First-principles data

IrRu3V4 (Pmmm) was studied in r2SCAN, where its spin wave stiffness equals 1190 meV Å² and its exchange stiffness equals 19 pJ/m.

Within r2SCAN, Ca4Rb3F12 (Im-3) is found to have a spin wave stiffness of 374 meV Å² and an exchange stiffness of 0.42 pJ/m.

Within r2SCAN, Hf2LaBa3O9 (P-3m1) is found to have a spin wave stiffness of 1180 meV Å² and an exchange stiffness of 1.9 pJ/m.

Within r2SCAN, RhAcBa2O6 (C2/m) is found to have a spin wave stiffness of 274 meV Å² and an exchange stiffness of 1.4 pJ/m.

ZrRhSr2O6 (P-1) was studied in r2SCAN, where its spin wave stiffness equals 667 meV Å² and its exchange stiffness equals 2.1 pJ/m.

B2 VRu (Pm-3m) was studied in r2SCAN, where its spin wave stiffness equals 1560 meV Å² and its exchange stiffness equals 19 pJ/m.

Fe2CoTlCl8 (P-1) was studied in r2SCAN, where its spin wave stiffness equals 96 meV Å² and its exchange stiffness equals 0.75 pJ/m.

Within r2SCAN, Ba2YRhO6 (Fm-3m) is found to have a spin wave stiffness of 423 meV Å² and an exchange stiffness of 2.3 pJ/m.

Ba2InRhO6 (Fm-3m) was studied in r2SCAN, where its spin wave stiffness equals 315 meV Å² and its exchange stiffness equals 1.8 pJ/m.

Within r2SCAN, Ti6MnSe2 (P-62m) is found to have a spin wave stiffness of 479 meV Å² and an exchange stiffness of 3.3 pJ/m.

Within r2SCAN, InMgF6 (Fm-3m) is found to have a spin wave stiffness of 542 meV Å² and an exchange stiffness of 1.7 pJ/m.

Within r2SCAN, ReRbCl6 (C2/c) is found to have a spin wave stiffness of 328 meV Å² and an exchange stiffness of 1.3 pJ/m.